{"formula": "RuNi intermetallic", "sg": "P4/mmm", "case": "[001]–[100] shear strain: +1.5%", "xc": "r2SCAN", "density of states N(E) averaged over approximately EF ± 0.2 eV [states/eV per atom]": 1.218, "avg. Fermi velocity vF [10⁵ m/s]": 4.096, "energy relative to the unstrained structure [meV atom⁻¹]": 1.569, "shearing stress (τ) [GPa]": 2.833}
{"formula": "Pt5IrGe2Si", "sg": "Pm", "xc": "r2SCAN", "density of states N(E) averaged over approximately EF ± 0.2 eV [states/eV per atom]": 0.411}
{"formula": "palladium molybdenum telluride PdMoTe4", "sg": "P-3m1", "case": "external pressure of 2 GPa", "xc": "PBE", "density of states N(E) averaged over approximately EF ± 0.2 eV [states/eV per atom]": 0.618}
{"formula": "platinum nickel silicide Pt2NiSi6", "sg": "P-3m1", "xc": "LAK", "density of states N(E) averaged over approximately EF ± 0.2 eV [states/eV per atom]": 0.277}